DFT results

- trimethylsiloxy-functionalized α-cristobalite SiO$_2$(101) (2.4 OSiMe3 and 2.4 OH per nm²) with adsorbed C$_2$H$_4$, molecular adsorption, coverage 0.61 nm⁻²: rev-vdW-DF2//r²SCAN+rVV10 (remark: not checked against measurements; one of several forms of this termination) ΔE$_{ads}$ (negative means binding) -0.29 eV
- Zr(NEtMe)4 adsorbed on amorphous Al2O3 with 7.2 OH per nm², molecular adsorption, coverage 0.45 nm⁻²: r²SCAN+rVV10 (remark: not checked against measurements; one small patch, and a learned potential made the glass; the surface is metastable, as it has a lower form; at best metastable, as a reacted form is lower in r2SCAN+rVV10; a bond of the surface opens) ΔE$_{ads}$ (negative means binding) -1.91 eV
- atomic Cl adsorbed on bare Si(100), with buckled dimers (p(2×2)), coverage 0.85 per nm²: HSE06-D3//r²SCAN+rVV10 (remark: the same calculation in r2SCAN+rVV10 missed its lab check) ΔE$_{ads}$ (negative means binding) -3.99 eV, adsorption energy referenced to half a gas-phase Cl$_2$ molecule -2.67 eV